We ran r2SCAN on aluminum on the silicon site adjacent to germanium on the silicon site (AlSi–GeSi) in alpha-quartz silica (#154) (charge -1) (remark: such values missed their lab check) and found that its Si 2p XPS binding energy shift from the pristine host (initial-state approximation, one atom 3.9 Å away from the defect center) is -0.71 eV, its Si 2p XPS binding energy shift from the pristine host (initial-state approximation, one atom 4.1 Å away from the defect center) is -1.32 eV and its Si 2p XPS binding energy shift from the pristine host (initial-state approximation, one atom 4.5 Å away from the defect center) is -0.69 eV.

We ran r2SCAN on an interstitial fluorine atom adjacent to an interstitial oxygen atom (F(i)–O(i)) in zinc blende Si0.5Ge0.5 (an ordered alloy, charge +1) (remark: such values missed their lab check; one k-point can split like atoms by about 0.3 eV; the frozen core may make Si's shifts 10 to 20% too large) and found that its Si 2p XPS binding energy shift from the pristine host (initial-state approximation, one atom 1.1 Å away from the defect center) is 1.09 eV, its initial-state Si 2p core-level binding-energy shift relative to the perfect crystal, averaged over 2 atoms 3.4 Å from the defect center is 0.39 eV, its Si 2p XPS binding energy shift from the pristine host (initial-state approximation, one atom 3.7 Å away from the defect center) is 0.28 eV, its initial-state Si 2p core-level binding-energy shift relative to the perfect crystal, averaged over 3 atoms 4.0 Å from the defect center is 0.29 eV, its initial-state Si 2p core-level binding-energy shift relative to the perfect crystal, averaged over 2 atoms 4.1 Å from the defect center is 0.14 eV and its Si 2p XPS binding energy shift from the pristine host (initial-state approximation, one atom 4.5 Å away from the defect center) is 0.26 eV.

We ran r2SCAN on a silicon vacancy adjacent to an interstitial fluorine atom (V(Si)–F(i)) in c-silicon (charge +1) (remark: such values missed their lab check; one k-point can split like atoms by about 0.3 eV; the frozen core may make Si's shifts 10 to 20% too large) and found that its Si 2p XPS binding energy shift from the pristine host (initial-state approximation, one atom 2.1 Å away from the defect center) is 1.00 eV, its initial-state Si 2p core-level binding-energy shift relative to the perfect crystal, averaged over 2 atoms 2.6 Å from the defect center is 0.57 eV, its Si 2p XPS binding energy shift from the pristine host (initial-state approximation, one atom 2.7 Å away from the defect center) is 1.17 eV, its initial-state Si 2p core-level binding-energy shift relative to the perfect crystal, averaged over 2 atoms 3.5 Å from the defect center is 0.10 eV, its Si 2p XPS binding energy shift from the pristine host (initial-state approximation, one atom 3.6 Å away from the defect center) is 0.19 eV and its initial-state Si 2p core-level binding-energy shift relative to the perfect crystal, averaged over 4 atoms 3.7 Å from the defect center is 0.41 eV.

We ran r2SCAN on an interstitial gold atom (Au(i)) in beta-silicon nitride (charge -1) (remark: such values missed their lab check; the frozen core may make Si's shifts 10 to 20% too large) and found that its initial-state Si 2p core-level binding-energy shift relative to the perfect crystal, averaged over 3 atoms 2.6 Å from the defect center is -0.30 eV, its initial-state Si 2p core-level binding-energy shift relative to the perfect crystal, averaged over 3 atoms 3.1 Å from the defect center is -0.35 eV and its Si 2p XPS binding energy shift from the pristine host (initial-state approximation, one atom 4.0 Å away from the defect center) is -0.38 eV.

When O on N's site next to a vacancy of Si in Si2N2O (Cmc21) (charge -1) is calculated with r2SCAN (remark: such values missed their lab check; the frozen core may make Si's shifts 10 to 20% too large), the Si 2p XPS binding energy shift from the pristine host (initial-state approximation, one atom 1.2 Å away from the defect center) is -0.17 eV, the Si 2p XPS binding energy shift from the pristine host (initial-state approximation, one atom 2.8 Å away from the defect center) is -1.60 eV, the Si 2p XPS binding energy shift from the pristine host (initial-state approximation, one atom 3.4 Å away from the defect center) is -0.22 eV, the Si 2p XPS binding energy shift from the pristine host (initial-state approximation, one atom 3.6 Å away from the defect center) is -0.35 eV, the Si 2p XPS binding energy shift from the pristine host (initial-state approximation, one atom 4.4 Å away from the defect center) is -1.05 eV and the Si 2p XPS binding energy shift from the pristine host (initial-state approximation, one atom 4.7 Å away from the defect center) is -0.13 eV.

When Zn on Si's site in 4H-SiC (P63mc) (4H polytype, charge -2, on the Si site with 4 C at 1.89 to 1.90 Å) is calculated with r2SCAN (remark: such values missed their lab check; the frozen core may make Si's shifts 10 to 20% too large), the initial-state Si 2p core-level binding-energy shift relative to the perfect crystal, averaged over 11 atoms 3.1 Å from the defect center is -0.97 eV.

We ran r2SCAN on a vacancy on the oxygen sublattice (VO) in zircon (ZrSiO4) (charge +2) (remark: such values missed their lab check; the frozen core may make Si's shifts 10 to 20% too large) and found that its Si 2p XPS binding energy shift from the pristine host (initial-state approximation, one atom 2.5 Å away from the defect center) is 0.92 eV and its Si 2p XPS binding energy shift from the pristine host (initial-state approximation, one atom 3.3 Å away from the defect center) is 0.62 eV.